Computed values

r²SCAN+rVV10 gives cristobalite-type boron arsenate a conduction-band density of states effective mass of 0.64 mₑ, a m*_DOS,h of 8.75 mₑ, a minimum interband spacing to the next-higher band over near-edge electron states of 2.93 eV, a lightest principal electron mass of 0.60 mₑ, a m*_e along the heaviest axis of 0.68 mₑ and a splitting between the spin-up and spin-down conduction band minima of 0.00 eV.

r²SCAN+rVV10, without spin-orbit coupling, at 300 K gives AuLaSrS3 (Cmcm) a conduction-band density of states effective mass of 0.32 mₑ and a m*_DOS,h of 1.36 mₑ.

DFT (r2SCAN) gives sodium metagallate (Pna2_1) a conduction-band density of states effective mass of 0.37 mₑ, a m*_DOS,h of 4.51 mₑ, a minimum interband spacing to the next-higher band over near-edge electron states of 3.38 eV, a lightest principal electron mass of 0.36 mₑ, a m*_e along the heaviest axis of 0.39 mₑ and a splitting between the spin-up and spin-down conduction band minima of 0.00 eV.

r²SCAN+rVV10 predicts that AlSmSrO4 (I4mm) has a conduction-band density of states effective mass of 0.55 mₑ, a m*_DOS,h of 3.38 mₑ, a minimum interband spacing to the next-higher band over near-edge electron states of 1.66 eV, a lightest principal electron mass of 0.49 mₑ, a m*_e along the heaviest axis of 0.71 mₑ and a splitting between the spin-up and spin-down conduction band minima of 0.00 eV.

DFT (r2SCAN) predicts that Ra3GeO5 (I4/mcm) has a conduction-band density of states effective mass of 0.31 mₑ, a m*_DOS,h of 6.77 mₑ, a minimum interband spacing to the next-higher band over near-edge electron states of 1.30 eV, a lightest principal electron mass of 0.29 mₑ, a m*_e along the heaviest axis of 0.33 mₑ and a splitting between the spin-up and spin-down conduction band minima of 0.00 eV.

r²SCAN+rVV10 gives scheelite-type barium tungsten oxide a conduction-band density of states effective mass of 4.04 mₑ, a m*_DOS,h of 8.68 mₑ, a minimum interband spacing to the next-higher band over near-edge electron states of 0.00 eV, a lightest principal electron mass of 1.83 mₑ, a m*_e along the heaviest axis of 6.72 mₑ and a splitting between the spin-up and spin-down conduction band minima of 0.00 eV.

r²SCAN+rVV10, without spin-orbit coupling, at 300 K gives In2TeS2 (I4_1md) a conduction-band density of states effective mass of 0.24 mₑ and a m*_DOS,h of 8.90 mₑ.

r²SCAN+rVV10 gives Al2Ge2O7 (C2/c) a conduction-band density of states effective mass of 0.40 mₑ, a m*_DOS,h of 7.94 mₑ, a minimum interband spacing to the next-higher band over near-edge electron states of 1.87 eV, a lightest principal electron mass of 0.39 mₑ, a m*_e along the heaviest axis of 0.43 mₑ and a splitting between the spin-up and spin-down conduction band minima of 0.00 eV.